{"formula": "Fr3CaMn2F9", "sg": "P-3m1", "xc": "r2SCAN with spin–orbit coupling", "magnetic anisotropy constant [MJ/m³]": -0.023, "magnetic anisotropy energy [meV per magnetic atom]": -0.019}
{"formula": "Hf3Ir2Ga3", "sg": "P-62m", "xc": "r2SCAN", "permittivity at 633 nm (ε1)": -0.43, "permittivity at 633 nm (ε2)": 22}
{"formula": "monoclinic EuNpO4", "sg": "C2/c", "xc": "HSE06", "computed least direct gap [eV]": 2.70}
{"formula": "hexagonal Bi2In6Ni", "sg": "P-62m", "xc": "r2SCAN+rVV10", "states at Fermi level with spin-orbit coupling [per eV per atom]": 0.42}
{"formula": "hexagonal Au3BaPt", "sg": "P6_3/mmc", "xc": "r2SCAN", "bulk modulus [GPa]": 93}
{"formula": "rhombohedral Sc3Te4", "sg": "R3m", "xc": "r2SCAN+rVV10", "states at the Fermi level per eV per atom of its element (Sc 3d)": 0.67, "states at the Fermi level per eV per atom of its element (Te 5s)": 0.003, "states at the Fermi level per eV per atom of its element (Te 5p)": 0.059}
{"formula": "tetragonal CrFeNi", "sg": "I4mm", "xc": "r2SCAN", "absorption of a small sphere in water (400 to 700 nm) [μm²/μm³]": 10, "absorption of a small sphere in water (700 to 1350 nm) [μm²/μm³]": 2.3}
{"formula": "Fe7ZnAl4", "sg": "P-3m1", "xc": "r2SCAN", "mean Bader basin volume (Fe) [Å³]": 14.7, "mean Bader basin volume (Zn) [Å³]": 12.8, "mean Bader basin volume (Al) [Å³]": 8.6}
{"formula": "Zr2Cu", "sg": "I4/mcm", "xc": "r2SCAN", "quadrupole coupling size (Cu) [MHz]": 7.88, "highest NQR line (Cu) [MHz]": 3.94}
{"formula": "orthorhombic Br2Cl2CrCs2", "sg": "Cmce", "xc": "r2SCAN+U+rVV10", "electron mass (along c) [m_e]": 2.2, "electron mass (along b) [m_e]": 3.1, "electron mass (along a) [m_e]": 5.6}
{"formula": "rhombohedral Ag8Ca3Mg", "sg": "R3m", "xc": "r2SCAN", "mean Bader charge (Ca) [e]": 1.36, "mean Bader charge (Mg) [e]": 1.24, "mean Bader charge (Ag) [e]": -0.67}
{"formula": "LaFe3Al2", "sg": "P6/mmm", "xc": "r2SCAN", "permittivity at 633 nm (ε1)": 2.0, "permittivity at 633 nm (ε2)": 24}
{"formula": "Cs2TeO3", "sg": "P321", "xc": "r2SCAN+rVV10", "mean Bader charge (Cs) [e]": 0.86, "mean Bader charge (Te) [e]": 2.11, "mean Bader charge (O) [e]": -1.28}
{"formula": "orthorhombic AlLuSi", "sg": "Cmcm", "xc": "r2SCAN", "mean Bader charge (Lu) [e]": 1.49, "mean Bader charge (Al) [e]": 0.90, "mean Bader charge (Si) [e]": -2.40}
{"formula": "V2NiB2", "sg": "P4/mbm", "xc": "r2SCAN", "shear modulus [GPa]": 172, "Young's modulus [GPa]": 427, "Poisson ratio": 0.24, "density [g/cm³]": 6.53, "hydrostatic bulk modulus [GPa]": 279, "universal anisotropy index": 1.0}
{"formula": "rhombohedral trinickel tetraselenide", "sg": "R-3m", "xc": "r2SCAN+rVV10", "formation energy [eV per atom]": -0.28}